{"formula": "MgCdHg₃O₅", "sg": "P1, no. 1", "xc": "DFT (r2SCAN)", "remark": "doubtful: the cell and its end members may not have kept one structure", "ΔE_mix vs. I4̄ MgCd₄O₅ and I4̄ MgHg₄O₅ [meV/atom]": -12.53}